DFT results

We ran DFT (PBE) on the (110) rock salt zirconium nitride surface (t_film = 19.3 Å) and found that its work function is 2.70 eV. In the lab, ZrN (Fm-3m) shows a work function of 3.9 eV. When the (101) surface of Pt3Al in I4/mcm (4.5 Å film) is calculated with DFT (PBEsol), the work function is 5.34 eV. When the (10-10) Ga2InN3 surface in P-3m1 (t_film = 8.0 Å) is calculated with DFT (PBEsol), the work function is 4.64 eV. When the (110) facet of zirconium disilicide (ZrSi2) in Fddd (t_film = 11.0 Å) is calculated with DFT (PBEsol), the work function is 3.52 eV. Experimentally, ZrSi2 (Cmcm) has a work function of 3.95 eV. When the (0001) trigonal tellurium surface (t_film = 11.9 Å) is calculated with DFT (PBE), the work function is 5.37 eV. As measured, Te (P3121) has a work function of 4.73 eV (thermal work function). When the (010) ordered Ta0.5Nb0.5 surface in Cmmm (t_film = 9.3 Å) is calculated with DFT (PBE), the work function is 4.69 eV. When a slab model of the (110) surface of CdLa (approx. thickness 11 Å, Mg instead of the outermost Cd) is calculated with AM05, the work function is 2.16 eV. We ran rev-vdW-DF2 on the (100) Cu2Ge2La surface in I4/mmm (t_film = 6.4 Å) and found that its work function is 4.02 eV. We ran DFT (r2SCAN) on the (11-20) Au2IrPt surface in P-6m2 (t_film = 4.1 Å) and found that its work function is 4.98 eV. When the (010) HfO4W surface in Cmmm (t_film = 6.9 Å) is calculated with DFT (PBEsol), the work function is 3.87 eV. When the (11-20) facet of silver chromium disulfide (AgCrS2) in R3m (t_film = 5.2 Å) is calculated with vdW-DF-cx, the work function is 5.01 eV. We ran DFT (PBEsol) on the (001) orthorhombic NiSiTi surface (t_film = 3.5 Å) and found that its work function is 3.90 eV.